vacant O site near the interface of SiO<sub>2</sub> on Si<sub>3</sub>N<sub>4</sub>, z = 0.2 Å into a-Si<sub>3</sub>N<sub>4</sub> (z = 0 at interface 1), bonding neighbors: 2 Si
functional: HSE06
remark: one site in one model; a metastable level; the glass itself may hold the carrier; the defect moves or rebonds away from this site; not converged with the cell's size; this method missed its lab check
E(+2/+1) − E<sub>V</sub>, with E<sub>V</sub> of amorphous Si<sub>3</sub>N<sub>4</sub>: 0.42 eV
trap depth below the conduction band of amorphous Si<sub>3</sub>N<sub>4</sub>, +2/+1 transition: 4.02 eV
E(+2/+1) − E<sub>V</sub>, with E<sub>V</sub> of amorphous SiO<sub>2</sub>: 2.84 eV
trap depth below the conduction band of amorphous SiO<sub>2</sub>, +2/+1 transition: 4.63 eV